Calculated properties

Calculations on a Ru/Ge(001) stack with r2SCAN yield an interface energy E$_{int}$ of 1.02 J/m^2.
Calculations on Ti3Pd5 on GaP(110) with r2SCAN yield an interface energy E$_{int}$ of 0.41 J/m^2.
With r2SCAN, we obtain for a CoSi$_2$/Si(110) stack, with Pt segregation an interface energy E$_{int}$ of 0.44 J/m^2.
Calculations on an AuCu$_3$/ZnO(000-1) stack with r2SCAN yield an interface energy E$_{int}$ of 1.05 J/m^2.
Calculations on a ScB$_{12}$/H-terminated diamond(111) stack with r2SCAN yield an interface energy E$_{int}$ of 1.43 J/m^2.
Calculations on PdSb2 on CdTe(001) with r2SCAN yield an interface energy E$_{int}$ of 1.01 J/m^2.
With r2SCAN, we obtain for a ScGa$_2$/InP(001) stack an interface energy E$_{int}$ of 0.06 J/m^2.
With r2SCAN, we obtain for a Hf$_3$Rh$_5$/AlGaAs$_2$(001) stack an interface energy E$_{int}$ of 0.90 J/m^2.